Simulation summary

tetragonal holmium ruthenium bromide (Ho4RuBr5) (P42/nnm, No. 134)
functional: r²SCAN+rVV10
remark: 4f levels left out
energy above hull: 0.0 meV/atom
density: 6.84 g/cm³

tetragonal MnRh2Pt intermetallic (I-4m2, No. 119)
functional: r2SCAN meta-GGA
sizes of spin moments (with spin-orbit coupling, Mn): 3.88 μB

orthorhombic Y3In2Al intermetallic (Cmmm, No. 65)
functional: r2SCAN meta-GGA
colour CIELAB (L*): 82
colour CIELAB (a*): 1
colour CIELAB (b*): -2
colour CIELAB (C*): 2

Heusler-type trimanganese silicide
functional: r2SCAN meta-GGA
interband ε2 (3 eV): 25
interband ε2 (5 eV): 7.9

cubic GaSn intermetallic (Pm-3m, No. 221)
functional: r2SCAN meta-GGA
colour CIELAB (L*): 96
colour CIELAB (a*): -1
colour CIELAB (b*): -1
colour CIELAB (C*): 1

TiPd6Au (P4/mmm)
functional: r2SCAN meta-GGA
volume: 15.2 Å³ per atom

Ba2SiP4 (Pnma)
functional: r²SCAN+rVV10
hole mass (along b): 0.72 m_e
hole mass (along a): 1.6 m_e
hole mass (along c): 4.3 m_e

monoclinic sodium cobalt palladium oxide (Na4CoPd3O8) (C2/m, No. 12)
functional: r²SCAN+U
Curie temperature: 6.7 K
mean field temperature: 11 K
Curie Weiss temperature: 11 K
magnon bandwidth: 11 meV
spin wave stiffness: 20 meV Å²
exchange stiffness: 0.04 pJ/m